Compound & System & Functional & Remark & Result \\
\hline
a regular Si-Si bond with added 2 H near the interface of SiO2 on Si(001) (model 2) & 1.9 Å into the Si from interface 1 & HSE06 hybrid DFT & one site in one model; the defect moves or rebonds away from this site; not checked against measurements & passivation reaction energy referenced to molecular H2 (E_F at Si mid-gap, negative = exothermic) -0.08 eV \\
N dangling bond (back-bonded to two Si atoms) with added H near the Si4O5N2/Si(001) interface & 3.7 Å from interface 2 on the amorphous Si4O5N2 side & r2SCAN meta-GGA & one site in one model; a lower structure may be missing; not checked against measurements & passivation reaction energy referenced to molecular H2 (E_F at Si mid-gap, negative = exothermic) -2.07 eV \\
an O vacancy with added H near the interface of amorphous SiO2 on amorphous InGaZnO4 & 6.4 Å into the amorphous InGaZnO4 from interface 1 & HISS & one site in one model; a nearby site is lower; a lower state of another sort isn't counted; a lower structure may be missing; the passivant doesn't stay bonded at the defect; includes a wider rearrangement of the stack; an unsure charge correction; not checked against measurements & reaction energy of passivation with H2 as the atomic reservoir, E_F at midgap of amorphous InGaZnO4 (negative if exothermic) -2.91 eV \\
O vacancy decorated with 2 H atoms near the amorphous HfO2/amorphous SiO2 interface & 0.3 Å from interface 1 on the amorphous HfO2 side & r2SCAN meta-GGA & one site in one model; a lower structure may be missing; not checked against measurements & reaction energy of passivation with H2 as the atomic reservoir, E_F at midgap of amorphous HfO2 (negative if exothermic) -0.33 eV \\
N dangling bond (backed by three Ga) with added H near the interface of Al2SiO5 on GaN(0001) & interface 2 (Al2SiO5 on N-polar GaN(000-1)), 1.3 Å into the GaN & HSE06 hybrid DFT & one site in one model; a lower structure may be missing; not checked against measurements & final-minus-initial energy of the passivation reaction, exchanging atoms with molecular H2, at E_F = E_v + E_g/2 of GaN -2.33 eV \\
near-interface C dangling bond (three C–Si back bonds) in model 2 of polar-face 4H-SiC/SiO2 after H addition & C-face (000-1) 4H-SiC under study at interface 2 with SiO2, defect depth 1.0 Å in the 4H-SiC & HISS & one site in one model; a lower structure may be missing; the same calculation in HSE06 missed its lab check & ΔE_rxn of passivation by atom exchange with molecular H2 (< 0 if exothermic, mid-gap Fermi level in 4H-SiC) -2.14 eV \\
an O vacancy with added 2 H near the interface of amorphous HfO2 on amorphous InGaZn4O7 & 1.8 Å into the amorphous HfO2 from interface 1 & HISS & one site in one model; the defect moves or rebonds away from this site; a lower structure may be missing; the passivant doesn't stay bonded at the defect; not checked against measurements & reaction energy of passivation with H2 as the atomic reservoir, E_F at midgap of amorphous InGaZn4O7 (negative if exothermic) -3.39 eV \\
complex of added H and an O dangling bond (two Hf nearest neighbors) in the vicinity of the a-HfO2/single-layer WSe2 interface & 1.1 Å from interface 1 on the amorphous HfO2 side & r2SCAN+rVV10 & one site in one model; a lower structure may be missing; not checked against measurements & passivation reaction energy (negative if exothermic) exchanging atoms with H2 molecules (Fermi level at mid-gap of monolayer WSe2) -0.61 eV \\
an O vacancy with added H near the interface of amorphous Al2O3 on amorphous In3GaZn2O8 & 6.7 Å into the amorphous In3GaZn2O8 from interface 2 & HISS & one site in one model; the defect moves or rebonds away from this site; a lower structure may be missing; the passivant doesn't stay bonded at the defect; includes a wider rearrangement of the stack; not checked against measurements & reaction energy of passivation with H2 as the atomic reservoir, E_F at midgap of amorphous In3GaZn2O8 (negative if exothermic) -1.69 eV \\
Sn substituting for Zn, with H added, near the a-Al2O3/a-InGaZn4O7 interface & 2.3 Å from interface 1 on the amorphous InGaZn4O7 side & HSE06 hybrid DFT & one site in one model; not checked against measurements & reaction energy of passivation with H2 as the atomic reservoir, E_F at midgap of amorphous InGaZn4O7 (negative if exothermic) -1.19 eV \\
O vacancy decorated with 2 H atoms near the amorphous Al2O3/amorphous SiO2 interface & 0.6 Å from interface 1 on the amorphous Al2O3 side & r2SCAN meta-GGA & one site in one model; not checked against measurements & reaction energy of passivation with H2 as the atomic reservoir, E_F at midgap of amorphous Al2O3 (negative if exothermic) -0.46 eV \\
W substituting for Ga, with H added, near the a-HfO2/a-InGa3Zn2O8 interface & 1.5 Å from interface 1 on the amorphous InGa3Zn2O8 side & HISS & one site in one model; includes a wider rearrangement of the stack; not checked against measurements & reaction energy of passivation with H2 as the atomic reservoir, E_F at midgap of amorphous InGa3Zn2O8 (negative if exothermic) -2.89 eV \\